Calculated properties

ωB97M-V/C-PCM//B3LYP-D4 run on process H2O + Zr(OH)(OSiH3)3 → SiH3(OH) + Zr(OH)2(OSiH3)2 in the aqueous phase, 1 M in pure H2O, no dissociation, no explicit solvent waters (remark: checked against only a few measurements) finished: Gibbs free energy of reaction at 25 °C = 19.3 kJ mol⁻¹
r2SCAN meta-GGA run on melt-quenched amorphous InGaZnO4 (quench rate 270 K/ps), O atom (neighbours Ga at 1.84 Å (which has 2 O), Ga at 1.94 Å (5 O), In at 2.18 Å (6 O); 2.68 Å from the defect) at an O vacancy holding one H (charge 0; as H on metal; the missing O was bonded to 1 In, 1 Ga and 1 Zn; nearest metals Ga at 1.3 Å, Zn at 2.2 Å, In at 2.3 Å, In at 3.1 Å and Ga at 3.5 Å) (remark: not checked against measurements; a learned potential made the glass; it may ionize in a larger cell; this form is never the stable one in HSE06) finished: ¹⁷O a_iso = -46.1 MHz, smallest-magnitude ¹⁷O A-tensor principal component = -33.2 MHz, ¹⁷O HFC tensor principal value of intermediate magnitude = -33.8 MHz, largest-magnitude ¹⁷O A-tensor principal component = -71.4 MHz
HSE06 on r²SCAN geometries run on non-crystalline Ga-Zn oxide of metal composition Ga:Zn = 5:1, Ga atom (bonded to 4 O; 3.05 Å from the defect) at two interstitial H from a split H2 (charge 0; as one H on metal and a hydroxyl; the metals nearest to either H are Ga at 1.6 Å, Ga at 2.4 Å, Ga at 2.5 Å, Zn at 2.8 Å and Ga at 3.0 Å) (remark: such values missed their lab check; a learned potential made the glass) finished: ⁷¹Ga quadrupolar coupling constant C_Q = 14.2 MHz
HSE06 hybrid DFT run on monoclinic Ga2O3, Li_Ga–Ti_Ga complex, charge +1, spin 1, on the Ga site with 4 O at a mean 1.84 Å and the Ga site with 6 O at a mean 2.00 Å, about C1 symmetry, nucleus: Ga with 4 O at 1.82 to 1.89 Å, 4.73 Å from the atom with the most spin finished: CQ(⁶⁹Ga) = 21.6 MHz, quadrupole asymmetry parameter = 0.76, integrated spin magnetization in the atom's Voronoi volume = -0.006 electrons, spin-up minus spin-down s occupation in the atom's PAW sphere = -0.005 electrons, p-projected spin magnetization within the atom's PAW sphere = -0.009 electrons, d contribution to the site's PAW-sphere spin magnetisation = 0.004 electrons
rev-vdW-DF2 run on IrCl adsorbed on Si-terminated IrSi(011) (axes b < a < c) precovered with 2.5 Cl per nm², 1.57 nm² of surface per periodic cell (remark: this method missed its lab check on clean surfaces) finished: reaction energy of formation from solid iridium, gaseous HCl and gaseous H2 = -0.20 eV, adsorption energy difference from the bare surface (positive if weaker) = 0.01 eV
HSE06 on r²SCAN geometries run on non-crystalline Ga-Zn oxide of metal composition Ga:Zn = 2:1, O atom (bonded to 2 Ga and 1 Zn; 3.33 Å from the defect) at interstitial H (charge -1; as H on metal; nearest metals Ga at 1.6 Å, Ga at 2.5 Å, Zn at 2.6 Å, Ga at 2.9 Å and Ga at 3.1 Å) (remark: such values missed their lab check; a learned potential made the glass; usually not the lowest form at this charge) finished: C_Q(¹⁷O) = 6.06 MHz
RPBE on r²SCAN geometries run on Au (Fm-3m), Li diffusion via vacancies, Au-site substitutional–vacancy pair, vacancy also on the Au site (remark: not checked against measurements) finished: 3D migration barrier = 0.49 eV, E_saddle,max (solute hops) − E_min (solute–vacancy pair) = 0.34 eV, binding energy of the solute–vacancy pair (positive values mean binding) = -0.03 eV
r²SCAN+rVV10 run on tetragonal P42/nmc Hf0.5Zr0.5O2 with C occupying 1.56% of anion sites and compensating V_O on 1.56% of O sites, σ = 0, single SQS configuration, Hf16Zr16CO62 finished: crystal density = 8.276 g/cc
r²SCAN ΔSCF on r²SCAN+rVV10 geometries run on pristine Rh(111), Cl atom (in Cl3MoO; bonded to Mo, and to 2 Rh of the surface) of the adsorbed product of the step MoOCl4 → MoOCl3* + Cl*, at a coverage of 1.01/nm² (remark: its lab check passed, but had no case like this; the product may have lower forms) finished: Cl 2p3/2 binding energy (referenced to the Fermi level, calibrated to one measured line) = 198.56 eV
r2SCAN meta-GGA run on rhombohedral AlLaO3, V_O–V_O complex, net charge +2 e (remark: the vacancy's electrons may be shared out unevenly) finished: net atomic charge from Bader analysis for one Al atom 3.2 Å from the center of the defect = 2.46 e, net atomic charge from Bader analysis for one O atom 3.3 Å from the center of the defect = -1.57 e, net atomic charge from Bader analysis for one O atom 3.4 Å from the center of the defect = -1.57 e, net atomic charge from Bader analysis for one La atom 3.5 Å from the center of the defect = 2.12 e, avg. Bader charge (2 O sites, 3.5 Å from defect center) = -1.57 e, avg. Bader charge (2 O sites, 3.9 Å from defect center) = -1.57 e
PBEsol on HSE06 geometries run on β-Si3N4 (P63/m), C_N–Mg_Si complex, charge 0, spin 1/2, on the N site with 3 Si at a mean 1.73 Å, about C1 symmetry, nucleus: N with 3 Si at 1.71 to 1.72 Å, 2.56 Å from the atom with the most spin finished: ¹⁴N Fermi contact hyperfine constant = 2.22 MHz, axial part b of the ¹⁴N hyperfine interaction (A∥ = a_iso + 2b) = 2.88 MHz, ¹⁴N nuclear quadrupole coupling constant = -1.68 MHz, integrated spin magnetization in the atom's Voronoi volume = 0.052 electrons
HSE06 ΔSCF on r²SCAN+rVV10 geometries run on hydroxyl-covered hexagonal La2O3(0001) bearing 10.0 OH groups per square nanometer, Si atom (in SiH3; bonded to 3 H, and to O of the surface) of the adsorbed product of the step O-H* + SiH3(NiPr2) → O-SiH3* + HNiPr2, at a coverage of 0.83/nm² (remark: not checked against measurements; one of several forms of this termination; the surface is metastable, as it has a lower form; the product may have lower forms; a little less sure, as it converged slowly) finished: Si 2p3/2 binding energy shift relative to Si bonded to 3 H and N in gas-phase SiH3(NiPr2) = -1.26 eV